- NaSr2Fe2N3 in C2/c, #15, -4.5% uniaxial strain along [100]: r²SCAN (remark: doubtful) hole mass (harmonic mean over directions) 1.224 m_e
- NbMnAl in P6_3/mmc, #194, spins ferromagnetic: r²SCAN (remark: doubtful) volume 16 Å³/atom
- ZrHfGaC in P3m1: HSE volume 17 Å³/atom
- Ga6NP5 in P3m1, #156, +1% biaxial strain in the (0001) plane: GGA-PBEsol calculated band gap 0.0 eV
- Cd2Si in Fm-3m: TM energy of formation 0.2 eV/atom
- In2B2PAs3 in Cm, #8: r²SCAN lattice constant a 13.73 Å, lattice constant b 3.755 Å, lattice constant c 6.757 Å, density 5.343 g/cm³, mean distance to the nearest neighbour 2.214 Å, β of the conventional cell 115.2 °
- C6H10N4O in P-1, #2, at 0.5 GPa: DFT-LDA calculated smallest direct gap 3.857 eV
- C6H3Cl3 in C2/c, #15, at 2 GPa: HSE06+D3 volume 13 Å³/atom